Relaxed structures from a DFT study of an O vacancy holding one H in amorphous In-Sn oxide (In:Sn = 5:1)

They can include metastable forms and reference structures, such as a clean host or a free molecule. Learned potentials proposed many of the starting structures, and made any amorphous part.

A periodic cell (HIn50O94Sn10, charge +1), relaxed in r2SCAN:
155
Lattice="12.6309 0 0 0 12.6309 0 0 0 12.6309" pbc="T T T"
In 4.675 7.805 0.015
O 0.15 1.37 0.065
In 8.429 1.776 0.056
In 10.052 11.433 0.063
In 5.13 1.776 0.249
O 8.299 10.34 0.308
H 1.863 4.255 0.466
O 6.756 0.612 0.646
O 3.074 2.013 0.711
O 4.416 11.365 0.656
In 6.47 11.14 0.903
O 7.968 3.57 1.006
O 2.813 8.774 0.974
O 11.857 11.194 0.977
In 8.175 8.285 1.069
O 6.131 8.856 1.057
O 10.269 8.429 1.183
O 9.767 0.639 1.348
O 7.437 6.286 1.333
In 3.721 4.22 1.536
O 0.498 6.429 1.466
O 4.327 6.356 1.518
In 11.518 1.844 1.62
In 9.37 5.117 1.564
O 1.588 11.797 1.904
O 11.007 3.762 2.124
In 2.386 7.071 2.09
O 5.136 2.884 2.281
In 3.444 10.375 2.288
In 2.568 1.022 2.456
O 0.766 2.079 2.717
In 12.623 4.957 2.896
In 5.946 7.323 2.916
In 11.348 7.917 2.882
Sn 12.393 11.139 2.864
O 10.533 6.101 3.03
O 2.355 4.838 3.079
O 0.232 9.242 3.099
O 7.409 11.486 3.067
O 7.993 8.164 3.224
O 4.024 12.354 3.263
In 9.124 0.33 3.454
In 6.624 3.712 3.466
O 8.447 4.808 3.517
O 5.033 9.115 3.513
O 10.354 11.172 3.493
O 10.953 1.523 3.783
O 8.085 2.124 3.807
O 5.324 5.515 3.863
O 2.839 7.378 4.066
In 8.695 9.931 4.149
O 2.547 10.073 4.225
In 9.917 3.457 4.279
O 0.088 6.681 4.358
O 0.376 12.226 4.436
In 5.963 12.304 4.359
Sn 0.228 1.766 4.637
In 8.956 6.614 4.572
O 12.313 3.802 4.702
O 2.34 1.49 4.832
Sn 3.385 5.52 4.78
O 10.23 8.448 4.807
In 1.229 8.498 4.916
In 2.716 11.964 5.024
O 5.615 1.47 5.338
In 4.292 8.967 5.43
O 8.082 0.132 5.558
O 7.021 3.915 5.576
O 7.201 7.011 5.683
O 4.659 11.277 5.66
O 10.247 5.388 5.809
Sn 7.516 2.045 6.013
O 4.21 4.138 5.995
Sn 12.383 5.443 5.993
O 7.869 10.15 6.007
O 9.493 2.607 6.117
O 1.801 5.528 6.16
O 4.359 6.773 6.16
O 0.037 9.66 6.161
In 3.763 2.194 6.316
In 6 5.446 6.435
In 12.248 11.733 6.416
O 12.321 1.241 6.518
O 2.538 8.697 6.697
Sn 10.898 8.787 6.762
O 10.448 10.818 6.892
O 1.909 11.944 6.925
O 12.131 7.101 7.132
In 7.391 8.52 7.141
O 5.396 9.267 7.253
In 8.585 11.729 7.347
O 9.319 7.707 7.46
In 10.811 2.385 7.633
O 11.967 4.237 7.579
In 2.719 6.776 7.642
In 4.979 11.639 7.652
In 9.69 5.613 7.844
O 4.223 0.933 7.898
O 2.15 2.534 7.935
O 7.25 2.104 7.99
In 1.75 10.157 8.083
O 7.426 5.458 8.251
O 6.81 12.018 8.412
O 9.997 0.556 8.557
In 1.206 0.743 8.551
O 0.118 11.536 8.583
O 11.548 8.971 8.731
O 9.543 3.726 8.974
In 0.89 3.869 8.996
O 1.321 5.901 9.014
O 4.289 6.715 8.998
O 3.715 10.705 9.046
O 8.925 10.512 9.094
Sn 12.515 7.298 9.187
In 4.769 8.747 9.173
O 12.169 2.007 9.337
Sn 7.354 3.549 9.32
O 1.642 8.482 9.29
O 6.932 8.552 9.338
O 5.287 3.788 9.429
In 10.971 10.795 9.466
In 3.897 2.102 9.585
O 10.76 6.283 9.658
In 7.329 6.661 10.079
In 6.949 0.254 10.269
Sn 10.619 1.109 10.397
O 2.664 3.7 10.415
O 2.1 0.953 10.482
In 4.085 5.255 10.542
Sn 8.091 9.79 10.739
In 10.418 4.474 10.848
O 4.867 0.682 10.94
O 7.269 2.222 10.877
O 8.011 4.852 10.873
O 0.01 4.165 11.034
O 4.142 9.09 11.116
O 6.453 10.944 11.108
O 11.575 12.129 11.074
O 10.231 9.779 11.234
In 3.999 11.314 11.184
O 8.966 0.096 11.258
O 0.031 7.582 11.297
O 5.706 6.4 11.406
In 2.01 8.661 11.414
O 1.93 10.745 11.411
O 8.387 7.888 11.49
O 10.233 2.549 11.716
In 1.569 2.567 11.828
O 2.715 6.602 11.755
In 10.593 7.763 11.838
In 0.816 5.729 12.117
O 4.862 3.897 12.351
In 0.737 12.046 12.366
O 10.457 5.752 12.488
In 6.703 4.866 12.59

A periodic cell (HIn50O94Sn10, charge +1), relaxed in HSE06:
155
Lattice="12.6309 0 0 0 12.6309 0 0 0 12.6309" pbc="T T T"
In 8.442 1.787 0.032
In 4.67 7.805 0.008
O 0.191 1.364 0.09
In 10.032 11.451 0.065
In 5.146 1.794 0.243
O 8.302 10.336 0.332
H 1.915 4.226 0.444
O 6.76 0.617 0.61
O 3.103 1.985 0.726
O 4.435 11.317 0.671
In 6.481 11.148 0.894
O 7.999 3.578 0.966
O 2.816 8.755 0.983
O 11.821 11.229 1.004
In 8.171 8.276 1.071
O 6.13 8.824 1.07
O 10.257 8.403 1.2
O 9.767 0.664 1.349
O 7.46 6.276 1.324
O 0.548 6.364 1.438
In 3.746 4.221 1.543
O 4.332 6.355 1.507
In 11.53 1.843 1.626
In 9.381 5.111 1.551
O 1.565 11.761 1.908
O 11.016 3.758 2.122
In 2.398 7.046 2.085
O 5.188 2.922 2.263
In 3.441 10.35 2.301
In 2.537 0.976 2.43
O 0.763 2.023 2.736
In 12.581 4.999 2.904
In 5.935 7.341 2.902
In 11.288 7.954 2.938
Sn 12.368 11.138 2.88
O 10.539 6.11 3.011
O 2.394 4.834 3.081
O 0.191 9.248 3.113
O 7.38 11.506 3.089
O 7.985 8.169 3.229
O 3.991 12.346 3.269
In 9.119 0.333 3.46
In 6.641 3.731 3.468
O 8.475 4.798 3.512
O 5.009 9.103 3.533
O 10.32 11.166 3.493
O 10.953 1.523 3.78
O 8.09 2.122 3.809
O 5.339 5.549 3.869
O 2.81 7.373 4.059
In 8.662 9.938 4.162
O 2.539 10.073 4.233
In 9.922 3.434 4.263
O 0.067 6.689 4.366
O 0.348 12.213 4.443
In 5.927 12.319 4.354
Sn 0.222 1.758 4.647
In 8.953 6.598 4.572
O 12.318 3.807 4.689
Sn 3.384 5.53 4.772
O 10.197 8.447 4.823
O 2.322 1.468 4.864
In 1.222 8.5 4.913
In 2.7 11.957 5.036
O 5.623 1.466 5.339
In 4.281 8.971 5.447
O 8.111 0.147 5.58
O 7.005 3.909 5.556
O 7.231 7 5.704
O 4.649 11.291 5.677
O 10.253 5.412 5.828
Sn 7.526 2.05 6
O 4.202 4.138 5.969
Sn 12.382 5.444 5.999
O 7.88 10.154 6.028
O 9.494 2.639 6.109
O 1.799 5.549 6.145
O 0.015 9.649 6.145
O 4.354 6.77 6.154
In 3.759 2.202 6.304
In 6 5.449 6.396
In 12.246 11.719 6.432
O 12.301 1.227 6.509
O 2.529 8.697 6.704
Sn 10.894 8.784 6.771
O 10.453 10.81 6.913
O 1.893 11.932 6.932
O 12.127 7.101 7.133
In 7.392 8.519 7.137
O 5.4 9.252 7.25
In 8.596 11.737 7.361
O 9.316 7.728 7.478
In 10.806 2.404 7.623
O 12.006 4.213 7.559
In 2.718 6.774 7.63
In 4.986 11.667 7.66
In 9.664 5.636 7.843
O 4.227 0.953 7.883
O 2.144 2.531 7.941
O 7.241 2.15 7.957
In 1.769 10.165 8.096
O 7.408 5.467 8.251
O 6.814 12.031 8.42
O 9.971 0.599 8.546
In 1.185 0.754 8.55
O 0.12 11.531 8.594
O 11.538 8.957 8.735
O 9.54 3.758 8.957
In 0.902 3.872 8.994
O 1.317 5.91 8.994
O 4.259 6.737 9.005
O 3.736 10.708 9.047
O 8.945 10.558 9.137
Sn 12.512 7.294 9.184
In 4.784 8.752 9.173
O 12.157 2.002 9.325
Sn 7.349 3.555 9.31
O 1.612 8.508 9.305
O 6.943 8.553 9.338
O 5.285 3.777 9.443
In 10.993 10.765 9.492
In 3.893 2.098 9.576
O 10.777 6.265 9.632
In 7.325 6.664 10.081
In 6.949 0.238 10.288
Sn 10.612 1.099 10.373
O 2.675 3.708 10.415
O 2.111 0.978 10.454
In 4.099 5.254 10.528
Sn 8.109 9.782 10.744
O 7.289 2.205 10.842
In 10.439 4.472 10.823
O 4.862 0.666 10.944
O 7.983 4.851 10.852
O 0.028 4.168 11.025
O 4.142 9.095 11.112
O 6.485 10.931 11.12
O 11.57 12.134 11.074
In 3.994 11.309 11.203
O 8.975 0.099 11.266
O 0.031 7.565 11.295
O 10.238 9.771 11.261
O 5.703 6.403 11.402
In 2.014 8.661 11.406
O 8.394 7.895 11.485
O 1.934 10.749 11.451
O 10.237 2.546 11.667
O 2.727 6.612 11.733
In 1.601 2.553 11.83
In 10.606 7.758 11.867
In 0.859 5.717 12.088
O 4.883 3.897 12.357
In 0.707 12.024 12.39
O 10.421 5.746 12.458
In 6.715 4.872 12.583

A periodic cell (HIn50O94Sn10, charge +1), relaxed in r2SCAN:
155
Lattice="12.6309 0 0 0 12.6309 0 0 0 12.6309" pbc="T T T"
O 0.132 1.308 0.048
In 8.402 1.773 0.075
In 6.672 4.794 0.135
In 4.703 7.891 0.059
In 9.99 11.483 0.06
O 8.259 10.399 0.293
O 3.062 1.825 0.422
O 4.235 11.445 0.439
O 6.651 0.654 0.599
In 6.315 11.188 0.573
O 8.373 3.714 0.728
O 2.782 8.779 0.978
O 6.097 9.055 1
O 11.758 11.076 1.009
In 8.086 8.373 1.116
O 10.192 8.385 1.228
O 9.769 0.656 1.358
O 7.418 6.33 1.403
O 0.522 6.386 1.49
In 11.512 1.899 1.592
In 9.454 5.221 1.608
O 4.402 6.456 1.571
O 5.913 3.328 1.783
In 4.078 4.312 1.905
O 1.508 11.852 1.901
In 2.418 7.055 2.09
In 3.292 10.507 2.123
O 11.054 3.801 2.178
In 2.626 1.182 2.362
O 0.748 2.094 2.698
H 3.663 2.687 2.874
In 11.295 7.964 2.936
Sn 12.331 11.143 2.885
In 0.03 4.971 2.965
O 2.333 4.928 3.079
O 10.575 6.118 3.108
In 6.008 7.186 3.066
O 0.211 9.25 3.114
O 7.485 11.534 3.139
O 4.002 12.347 3.168
O 8.03 8.145 3.259
In 9.143 0.326 3.489
In 6.707 3.671 3.645
O 8.477 4.826 3.562
O 5.221 8.986 3.628
O 10.355 11.163 3.563
O 10.967 1.518 3.792
O 5.172 5.306 3.784
O 8.178 2.144 3.867
O 2.866 7.374 4.096
O 2.59 10.046 4.122
In 8.632 9.943 4.163
In 9.958 3.459 4.313
In 5.932 12.311 4.272
O 0.105 6.682 4.417
O 0.367 12.204 4.44
Sn 0.234 1.745 4.624
In 8.963 6.612 4.65
O 12.34 3.788 4.755
O 10.214 8.452 4.831
O 2.301 1.441 4.853
Sn 3.325 5.527 4.871
In 1.245 8.507 4.896
In 2.695 11.934 4.944
O 5.678 1.572 5.146
In 4.299 8.943 5.419
O 8.102 0.141 5.622
O 4.655 11.301 5.601
O 7.04 3.913 5.73
O 7.106 6.926 5.653
O 10.251 5.36 5.85
Sn 12.375 5.433 6.039
O 7.839 10.096 6.037
Sn 7.553 2.019 6.101
O 4.182 4.129 6.061
In 3.79 2.16 6.173
O 9.509 2.625 6.173
O 4.352 6.731 6.233
O 0.042 9.624 6.188
O 1.785 5.532 6.257
In 12.221 11.705 6.389
O 12.338 1.218 6.525
In 5.947 5.391 6.627
O 2.548 8.693 6.666
Sn 10.874 8.768 6.773
O 10.435 10.79 6.861
O 1.906 11.893 6.866
In 7.33 8.452 7.127
O 12.088 7.079 7.169
O 5.354 9.274 7.288
In 8.576 11.664 7.335
O 9.277 7.656 7.404
O 11.967 4.216 7.625
In 4.961 11.586 7.609
O 4.29 0.929 7.742
In 10.848 2.366 7.657
In 2.698 6.817 7.734
O 2.179 2.521 7.913
In 9.676 5.582 7.886
In 1.704 10.121 8.037
O 7.23 2.074 8.093
O 7.415 5.476 8.306
O 6.793 11.998 8.347
In 1.228 0.708 8.425
O 0.101 11.516 8.545
O 10.041 0.551 8.567
O 11.482 8.947 8.748
O 9.514 3.693 9.023
In 0.903 3.852 9.017
O 3.643 10.725 9.016
O 1.28 5.882 9.082
O 4.258 6.736 9.102
O 8.944 10.516 9.086
Sn 12.469 7.283 9.2
O 1.624 8.433 9.242
In 4.769 8.793 9.239
O 6.933 8.535 9.339
O 12.257 1.975 9.366
In 3.939 2.166 9.375
Sn 7.333 3.579 9.383
O 5.277 3.873 9.392
In 10.982 10.798 9.471
O 10.741 6.225 9.684
In 6.96 0.301 10.159
In 7.25 6.665 10.168
O 2.193 0.718 10.342
Sn 10.648 1.115 10.399
O 2.666 3.607 10.376
O 4.881 0.734 10.728
In 4.007 5.266 10.67
Sn 8.103 9.792 10.721
In 10.287 4.466 10.934
O 7.988 4.88 10.917
O 7.134 2.271 10.964
O 6.489 10.967 11
In 3.619 11.59 11.018
O 4.063 9.098 11.133
O 11.531 12.112 11.097
O 8.927 0.164 11.227
O 0.084 4.046 11.168
O 10.204 9.803 11.242
O 12.6 7.66 11.28
In 1.999 8.594 11.409
O 1.726 10.659 11.372
O 5.683 6.402 11.519
O 8.365 7.903 11.532
In 1.566 2.342 11.645
O 10.27 2.524 11.72
O 2.549 6.499 11.871
In 10.547 7.823 11.874
In 0.536 5.781 12.133
O 4.68 4.021 12.36
O 10.676 5.792 12.505
In 0.628 11.942 12.455
In 5.119 1.894 12.581

A periodic cell (HIn50O94Sn10, charge +1), relaxed in HSE06:
155
Lattice="12.6309 0 0 0 12.6309 0 0 0 12.6309" pbc="T T T"
O 0.131 1.384 0.108
In 8.367 1.804 0.056
In 4.712 7.89 0.08
In 9.959 11.533 0.061
In 6.67 4.854 0.15
O 8.224 10.441 0.249
O 4.181 11.492 0.383
O 6.587 0.674 0.497
In 6.252 11.203 0.459
O 3.11 2.16 0.61
O 8.354 3.745 0.72
O 2.822 8.731 1.004
O 6.082 9.105 0.989
O 11.751 11.214 0.976
In 8.068 8.425 1.128
O 10.172 8.445 1.226
O 9.724 0.706 1.358
O 7.43 6.37 1.421
O 0.624 6.286 1.471
In 11.509 1.897 1.637
In 9.465 5.231 1.606
O 4.441 6.391 1.556
O 5.909 3.383 1.778
In 4.027 4.19 1.846
O 1.483 11.908 1.871
In 3.15 10.549 2.02
In 2.485 6.993 2.1
O 11.039 3.803 2.219
In 2.643 1.211 2.446
O 0.76 2.085 2.748
Sn 12.317 11.175 2.842
In 12.627 5.019 2.987
In 11.21 8.06 2.965
H 3.791 2.6 3.082
O 2.404 4.873 3.084
O 10.609 6.173 3.059
In 6.042 7.142 3.095
O 0.168 9.28 3.098
O 3.958 12.279 3.146
O 7.506 11.537 3.213
O 8.094 8.164 3.261
In 9.154 0.324 3.522
O 10.345 11.144 3.514
In 6.76 3.709 3.589
O 8.523 4.853 3.571
O 10.983 1.507 3.789
O 5.371 8.92 3.771
O 8.211 2.166 3.861
O 5.23 5.327 3.854
O 2.884 7.329 4.103
O 2.583 10.002 4.052
In 8.626 9.954 4.205
In 5.829 12.143 4.193
In 9.991 3.455 4.284
O 0.117 6.678 4.433
O 0.343 12.177 4.434
Sn 0.237 1.73 4.643
In 8.999 6.628 4.657
O 12.351 3.793 4.755
O 2.312 1.354 4.865
Sn 3.354 5.479 4.869
In 1.251 8.492 4.857
O 10.218 8.47 4.873
In 2.627 11.844 4.955
O 5.799 1.365 5.133
In 4.311 8.87 5.453
O 4.587 11.249 5.618
O 8.414 0.205 5.666
O 6.94 3.826 5.668
O 7.172 6.909 5.693
O 10.295 5.427 5.859
In 3.969 2.058 5.958
Sn 7.626 1.997 6.053
O 4.143 4.046 6.052
Sn 12.404 5.426 6.057
O 7.849 10.133 6.075
O 9.507 2.792 6.179
O 1.806 5.521 6.248
O 0.07 9.601 6.196
O 4.364 6.66 6.263
In 12.236 11.694 6.407
O 12.3 1.199 6.501
In 5.978 5.362 6.579
O 2.556 8.649 6.642
Sn 10.907 8.754 6.804
O 10.477 10.761 6.922
O 1.851 11.856 6.882
In 7.349 8.464 7.128
O 12.123 7.074 7.182
O 5.363 9.258 7.311
O 9.296 7.684 7.436
In 8.62 11.687 7.367
In 10.85 2.377 7.619
O 12.003 4.193 7.617
In 4.949 11.601 7.604
O 4.271 0.953 7.657
In 2.695 6.783 7.733
In 9.669 5.593 7.866
O 7.203 2.125 8.018
In 1.694 10.07 8
O 2.098 2.412 8.114
O 7.425 5.49 8.285
O 6.785 12.04 8.307
O 9.963 0.618 8.525
In 1.166 0.648 8.601
O 0.102 11.474 8.592
O 11.491 8.911 8.78
O 9.489 3.717 9.002
O 3.624 10.739 9.009
In 0.866 3.819 9.085
O 1.277 5.845 9.087
O 4.221 6.768 9.122
O 8.955 10.58 9.14
In 3.995 2.289 9.216
Sn 12.471 7.244 9.207
O 1.612 8.408 9.226
Sn 7.342 3.595 9.331
O 5.299 3.945 9.307
O 6.955 8.545 9.344
In 4.786 8.798 9.255
O 12.175 1.961 9.363
In 10.997 10.751 9.51
O 10.755 6.181 9.655
In 6.908 0.309 10.133
In 7.263 6.682 10.163
Sn 10.549 1.137 10.354
O 2.734 3.572 10.418
O 4.753 0.79 10.636
O 1.929 0.543 10.66
In 4.03 5.285 10.659
Sn 8.109 9.803 10.732
O 7.094 2.272 10.895
In 10.204 4.496 10.925
O 7.96 4.887 10.895
O 6.476 10.974 10.941
In 3.52 11.575 11
O 4.068 9.088 11.137
O 11.458 12.162 11.069
O 8.873 0.195 11.226
O 0.148 4.021 11.203
O 12.593 7.616 11.28
O 10.209 9.809 11.271
In 2.013 8.549 11.383
O 5.698 6.445 11.509
O 8.371 7.925 11.537
O 1.686 10.568 11.471
In 1.608 2.393 11.741
O 10.2 2.555 11.656
O 2.568 6.493 11.843
In 10.557 7.842 11.908
In 0.577 5.766 12.117
O 4.773 4.041 12.289
In 0.6 12.039 12.324
In 5.098 1.936 12.449
O 10.636 5.803 12.493
